Formula, Symmetry, Case, Method, Computed smallest direct gap [eV], measured
Bi2AcLi3, P-3m1, "(11-20) surface, 4.8 Å thin film", hybrid DFT (HSE06), 1.525, -
monoclinic ScOF, -, "(010) surface, 5.1 Å thin film", HSE03, 3.306, -
AlIn2As2Sb, I-4m2, "(100) surface, 10.8 Å thin film", hybrid DFT (HSE06), 1.204, -
CdS, P42/mnm, -, hybrid DFT (HSE06), 2.267, CdS (P63mc): band gap = 2.42 eV (bulk)
wolframite-type TaScO4, -, "(110) surface, 11.0 Å thin film", HSE03, 4.648, -
Ru3V2Ge2, R3m, -, HISS, 1.680, -
AlSe, P6_3mc, "2D sheet, thickness of 2 layers", DFT (r2SCAN), 2.872, -
ZnHg2Cd2S5, Cm, -, DFT (r2SCAN), 0.857, -